Calculated properties

| Formula | Space group | Case | Theory | Remark | Result |
|---|---|---|---|---|---|
| Sn-substituted Pca2₁ ZrO₂, 6.25% of cation sites | - | (001) film with εxx = εyy = -2% in the film plane, one quasirandom Zr₃₀Sn₂O₆₄ supercell, monodomain, index 1 for the long axis, index 3 for the polarization direction relative to fluorite | DFT (r2SCAN) | not checked against measurements | piezoelectric constant d33,f of a clamped film (along its normal) -2.56 pm/V |
| gaseous WCl5(OiPr) | - | name: pentachloro(isopropoxo)tungsten | G0W0@ωB97X-D3(BJ)//ωB97X-D3(BJ) | not checked against measurements | binding energy of occupied level 1 (counted from the highest, with levels of like energy grouped) 10.7 eV; binding energy of occupied level 2 (counted from the highest, with levels of like energy grouped) 11.4 eV; binding energy of occupied level 3 (counted from the highest, with levels of like energy grouped) 11.6 eV; binding energy of occupied level 4 (counted from the highest, with levels of like energy grouped) 11.7 eV; binding energy of occupied level 5 (counted from the highest, with levels of like energy grouped) 13.0 eV; binding energy of occupied level 6 (counted from the highest, with levels of like energy grouped) 13.5 eV |
| β-Si₃N₄(0001) functionalized with 6.0 NH₂ and 6.0 NH per square nanometer | - | reaction N-SiF3* + NH3 → N-SiF2(NH2)* + HF (co-reactant's ligand exchange; following N-H* + SiF4 → N-SiF3* + HF; the grafted Si is bonded to one NH of the surface), 1.50 nm² surface cell | HSE06-D3(BJ)//r2SCAN+rVV10 with a CCSD(T) cluster correction | not checked against measurements | adsorption energy before reaction (negative if bound) -0.47 eV; reaction energy (from the separated reactants to the separated products) 0.87 eV; reaction energy (from the separated reactants to the adsorbed products, before desorption) 0.23 eV; desorption energy of the gaseous product 0.64 eV |
| zero-bias MIM junction of FE Hf₀.₅Zr₀.₅O₂(001) (Pca2_1) with Mo(110) on both sides | - | 8 cation planes, ordered alloy, bcc Mo strained to the film, abrupt single-domain model, polarization relative to cubic fluorite, pointing from bottom to top, one extra H atom between cation planes 7 and 8 from the bottom, one per 79 Å², neutral cell | r2SCAN+rVV10 | not checked against measurements | distance from the added H to the nearest Zr (after relaxation) 2.13 Å; distance from the added H to the nearest O (after relaxation) 2.32 Å; distance from the added H to the nearest Hf (after relaxation) 2.03 Å |
| F diffusion along the Σ3 (110) twist grain boundary in bcc W | - | - | DFT (r2SCAN) | this method missed its lab check | migration barrier of the interstitial F (along [1-12]) 0.73 eV; migration barrier of the interstitial F (along [1-1-1]) 0.76 eV |
| hydroxyl-terminated α-Al₂O₃(0001), 15.3 bridging OH per nm² | - | reaction O-H* + CoCp(CO)2 → O-Co(CO)2* + CpH (first ligand exchange), surface cell area 1.37 nm² | RPBE//r2SCAN+rVV10 | r2SCAN+rVV10 missed its lab check on barriers | activation barrier (from the adsorbed state) 2.96 eV; transition-state energy (relative to the separated reactants) 3.20 eV; reverse barrier (from the adsorbed products) 0.02 eV |
| amorphous In-Zn oxide (In:Zn = 1:2) | - | Zn atom (bonded to 5 O; 3.88 Å from the defect) at an O vacancy (charge 0; the missing O was bonded to 4 Zn; nearest metals Zn at 1.4 Å, Zn at 1.6 Å, Zn at 1.7 Å, Zn at 2.3 Å and Zn at 3.1 Å) | LAK on r2SCAN geometries | such values missed their lab check; a learned potential made the glass | quadrupole coupling C_Q of ⁶⁷Zn -10.8 MHz |
| clean Ir(111) | - | band of the rock of CH2 bonded to C and Ir (mixed with the skeletal bend at C bonded to three C and Ru; twist of CH2 bonded to C and Ir; one mode per cell) at the reacting site after the step Ru(EtCp)2 → C14H17Ru* + H* (Ru(EtCp)2 dissociates at a C-H bond of an ethyl's CH3), 1.0 nm² supercell | r2SCAN+rVV10 | such values missed their lab check in r2SCAN+rVV10; the product may have lower forms | harmonic wavenumber 766 cm-1 |
| the aqueous cleavage of the Si-Si bond of Si(OSiH3)2(SiH3)-SiH3 (a cluster model of silicon under its native oxide) by F⁻ | - | 3 further explicit waters, etchant at 1 mol/L, an alternative to the lowest path found, associative path | r2SCAN-D4/SMD//B3LYP-D4 | this method missed its lab check; rough, as a constrained structure stands in for a saddle | Gibbs energy barrier at 25 °C (largest rise from the reactants or any minimum reached first) 52.3 kJ/mol |
| clean m-WO₃(001) | - | etch step SF4(g) → F (on 1 W) + SF3 (on 1 O) (SF4 breaking its S-F bond), surface unit cell of 1.08 nm² | HSE06-D3(BJ)//r2SCAN+rVV10 | not checked against measurements | adsorption energy before reaction (negative if bound) -0.68 eV; reaction energy (from the separated reactants to the product) 0.04 eV |
| cluster of 6 Bi atoms on a single layer of 1T-SnS₂ | - | minimum-energy configuration found, non-reacted with the surface | DFT (PBEsol) | the same calculation in r2SCAN+rVV10 missed its lab check | binding energy per atom against free atoms (positive if bound) 2.52 eV; energy to split into adsorbed clusters of 4 and 2 atoms 1.40 eV; energy to split into adsorbed clusters of 3 and 3 atoms 1.42 eV |
| reaction Si2Cl6* → 2 SiCl3* on Ni/Si-terminated NiSi(111) precovered with 7.8 Ni per nm² | - | 1.16 nm² surface supercell | rev-vdW-DF2 | this method missed its lab check on clean surfaces' barriers; an adsorbed state may be short-lived; the path may rise further; only an estimate, as no saddle converged; the top lies below the separated reactants or products | activation barrier from the adsorbed reactant -0.07 eV |
| amorphous In-Ga-Zn-O (In:Ga:Zn = 5:1:6) | - | O atom (bonded to 2 In and 2 Zn; 3.10 Å from the defect) at an O vacancy holding one H (charge +1; as H on metal; the missing O was bonded to 2 In and 2 Zn; nearest metals Zn at 2.0 Å, In at 2.1 Å, In at 2.1 Å, Ga at 3.7 Å and Ga at 3.7 Å) | LAK on r2SCAN geometries | such values missed their lab check; a learned potential made the glass; includes a lasting rearrangement of the glass | quadrupole coupling C_Q of ¹⁷O 1.96 MHz |
| F-43m 3C-SiC with 1.56% Zn occupancy of the C site (7.6×10²⁰ cm⁻³) | - | neutral dopants in a periodic supercell, undoped r2SCAN lattice parameters, without SOC | TASK on r2SCAN geometries | not checked against measurements | calculated band gap of the undoped host 1.990 eV |
| hexagonal La₂O₃ | P-3m1 | Ge–H defect pair (Ge_La–Hᵢ), charge +1, spin 1/2, about Cs symmetry, nucleus: La with 7 O at 2.34 to 2.66 Å, 3.45 Å from the atom with the most spin | PBEsol on HSE06 geometries | this charge is never the stable one | net spin on the atom (in its Voronoi cell) 0.006 electrons |
| amorphous Ga-Zn oxide (Ga:Zn = 5:1) | - | Ga atom (bonded to 5 O; 3.70 Å from the defect) at interstitial H (charge -1; as H on metal; nearest metals Zn at 1.7 Å, Ga at 1.7 Å, Zn at 2.5 Å, Ga at 2.9 Å and Ga at 3.1 Å) | DFT (r2SCAN) | such values missed their lab check; a learned potential made the glass; usually not the lowest form at this charge | quadrupole coupling C_Q of ⁷¹Ga 14.5 MHz; field-gradient asymmetry η 0.78 |
| amorphous In-Ga-Zn-O (In:Ga:Zn = 1:4:1) | - | Ga atom (bonded to 5 O; 2.81 Å from the defect) at an O vacancy (charge +2; the missing O was bonded to 1 In and 2 Ga; nearest metals Ga at 2.6 Å, In at 2.6 Å, Ga at 2.8 Å, Ga at 3.0 Å and Ga at 3.2 Å) | DFT (r2SCAN) | such values missed their lab check; a learned potential made the glass | quadrupole coupling C_Q of ⁷¹Ga -16.7 MHz; field-gradient asymmetry η 0.70 |
| clean (110)-oriented InP surface | - | reaction AsH3(g) → AsH2* + H* (dissociative adsorption; AsH2 goes to the In atom and H to the P atom) at two top atoms that face each other across a trough (bare In and bare P), 1.47 nm² surface cell | HSE06-D3(BJ)//r2SCAN+rVV10 | r2SCAN+rVV10 missed its lab check on barriers | activation barrier (from the adsorbed state) 0.32 eV; transition-state energy (relative to the separated reactants) -0.48 eV; reverse barrier 0.42 eV |
| bare Ge(100), with buckled dimers (p(2×2)) | - | surface Ge atom (bonded to 3 Ge, and to N of the adsorbate; 0.6 Å below the adsorbate-free surface's top heavy atom; one of 2 alike) beside intact adsorbed Hf(NMe2)4, coverage 0.78 per nm² | r2SCAN+rVV10 | - | shortest bond length Ge-Ge 2.45 Å; longest bond length Ge-Ge 2.53 Å; bond length Ge-N (to the adsorbate) 2.02 Å |
| otherwise clean Si(001)-2×1 | - | band of the Si-Cl stretch of Cl bonded to Si (one mode per cell) at the reacting site before the step Cl* + H* → HCl(g) (at neighbouring atoms of two dimers in one row (Si-Cl and Ge-H)), 2.4 nm² cell | r2SCAN+rVV10 | - | mean length of the stretching bonds 2.076 Å; Cartesian force constant between the bond's two atoms (along the bond) 13.5 eV/Å² |
| gas-phase reaction [Sr(Me-amd)2]2 → 2 Sr(Me-amd)2 | - | Me-amd: N,N'-dimethylacetamidinato | a collision-limit estimate on ωB97M-V//PBE0-D3(BJ) | not checked against measurements | log10 of an upper bound on the high-pressure rate constant in s⁻¹ (200 °C) -2.6; log10 of an upper bound on the high-pressure rate constant in s⁻¹ (300 °C) 1.1; log10 of an upper bound on the high-pressure rate constant in s⁻¹ (400 °C) 3.8 |
| elementary step Al(CH₃)₂Cl* → Al(CH₃)₂* + Cl* on Al₃Sc(111) (Al/Sc termination, CH₃ precoverage 8.6 nm⁻²) | - | 1.16 nm² surface supercell | rev-vdW-DF2 | - | Al-Cl distance in the transition state (breaking bond) 3.08 Å; magnitude of the transition state's imaginary frequency (rigid slab) 38 cm-1; net Bader charge on the adsorbate in the transition state -0.70 e; zero-point correction to the forward barrier 0.00 eV |
| a-HfAl₂O₅ | - | reaction Hf-O + H2 → Hf-H + H-O of one molecule with one Hf-O bond, one representative bond of length 2.11 Å between the attacked Hf (bound to 8 O) and the departing O (bound to 2 Al and 1 Hf, at 106° and 113° to the bond) | r2SCAN+rVV10 | this method missed its lab check on reaction energies; a learned potential made the glass; other bonds change too; the search is unsure in glasses with a metal; the attacked bond doesn't fully break | free energy of reaction (each gas at 1 bar, 25 °C) 2.52 eV; free energy of reaction (each gas at 1 bar, 400 °C) 3.05 eV; free energy of reaction (each gas at 1 bar, 900 °C) 3.77 eV |
| layered hexagonal (held flat) AlN with Zn on 16.7% of the cation sites and Hf on 16.7% of the cation sites | - | clamped to the wurtzite phase's (0001) plane at -2% biaxial strain, one quasi-random Al32Zn8Hf8N48 cell | DFT (PBEsol) | not checked against measurements | energy relative to the wurtzite film 420.5 meV per formula unit |